Simulation summary

Al2Ga2HgMgS6Se2 (P1, triclinic)
functional: revPBE0
remark: doubtful: it includes the strain energy of another functional's geometry
ΔH_mix relative to HgGaAlS3Se (P1) and MgGaAlS3Se (P1): 0.405 meV/atom